At the harmonic transition-state theory on optB88-vdW//rev-vdW-DF2 level, the reaction cyclo[CCCH2CH2CCCH2CH2]* → cyclo[CCCH2CH2CCCH2CH]* + H* on Ir(100) (remark: the same calculation in rev-vdW-DF2 missed its lab check on barriers) shows a log10(k_f/s⁻¹) at 200 °C of 5.1, a log10(k_f/s⁻¹) at 300 °C of 6.6, a log10(k_f/s⁻¹) at 400 °C of 7.6 and a log10 of the site-normalized backward rate constant in s⁻¹ at unit coverages, 300 °C of 4.5. According to harmonic transition-state theory on optB88-vdW//rev-vdW-DF2, the reaction Rh(CH2CHCH2)3* + H* → Rh(CH2CHCH2)2* + CH3CHCH2* on Rh(211) precovered with 11.2 H per nm² (1.78 nm² cell) (remark: the same calculation in rev-vdW-DF2 missed its lab check on clean surfaces' barriers; a lower path, on which other bonds change too, may exist; the barrier may be too low, as DFT didn't follow the whole path; may be too fast, as any rise to the separated fragments isn't counted) has a lg(k_f/s⁻¹) at 200 °C, site-normalised, unit coverages of 9.7, a lg(k_f/s⁻¹) at 300 °C, site-normalised, unit coverages of 10.5 and a lg(k_f/s⁻¹) at 400 °C, site-normalised, unit coverages of 11.1.